Calculated properties

With DFT-PBEsol, we obtain for Sn at the Si position in calcium platinum silicide (Ca$_{2}$Pt$_{6}$Si$_{3}$) (P31m, no. 157) (1 in 9) a density of states within about 0.4 eV of the Fermi energy of 0.401 states/eV per atom.
Calculations on lanthanum titanium aluminum germanide (LaTiAlGe$_{2}$) (I$\bar{4}$m2, no. 119) with vdW-DF3-opt2 yield a density of states within about 0.4 eV of the Fermi energy of 0.777 states/eV per atom.